formula  space group  theory  Li insertion capacity [mAh/g]
η2-CuAl  -  derived from the filling of voids (a learned potential's choice of filling)  115
NdCu2Al  P63/mmc  derived from the filling of voids (a learned potential's choice of filling)  88
GdFeO3-type YVO$_3$  -  derived from the filling of voids (a learned potential's choice of filling)  138